Calculations on CrRu [Pmma, no. 51] with DFT (PBEsol) yield a formation energy of 0.1 eV per atom.
With r²SCAN+rVV10, we obtain for wurtzite InAs [P6_3mc, no. 186] a net magnetic moment of 0.0 μB per atom.
Calculations on CaSnCl6 [R-3] with hybrid DFT (HSE06) yield a theoretical least direct gap of 4.21 eV.
With DFT (r2SCAN), we obtain for Y3CuTe5 [Cmcm] a net magnetic moment of 0.0 μB per atom.
With DFT (r2SCAN), we obtain for Ac4Mn3AlSi4B12 [C222, no. 21] a bulk modulus of 120 GPa.
Calculations on the (110) surface of LiCd2InTe4 [I-4] with DFT (r2SCAN) (remark: may be polar) yield a surface energy of 0.3 J/m².
With DFT (r2SCAN), we obtain for Zn2RhIr3S8 [P-43m] a bulk modulus of 120 GPa.
With r²SCAN+rVV10, we obtain for ErY3Cu4Ge4 [P3m1] a shear modulus of 54 GPa and a Young's modulus of 135 GPa.